Task: estimate the optB88-vdW result for bismuth on the antimony site (BiSb) in Cu2CaSb2O4Se2 (C2/m) (1/8 substitution) (remark: doubtful: it includes the strain energy of another functional's geometry).
Answer: ΔE_sub 0.29 eV

Q: What does r2SCAN meta-GGA give for silver on the ruthenium site (AgRu) (site 1 of 2) in Al6CoRh2Ru3 (C2/m) (1/6 substitution)?
A: The ΔE_sub is 1.26 eV.

Task: estimate the GGA-PBEsol result for tellurium on the sulfur site (TeS) in Hg2CdSSe2 (Cm) (1/6 substitution).
Answer: ΔE_sub 0.46 eV

Task: estimate the r2SCAN+rVV10 result for silicon on the tin site (SiSn) in SnCa2O4 (Pbam) (1/4 substitution).
Answer: ΔE_sub -1.78 eV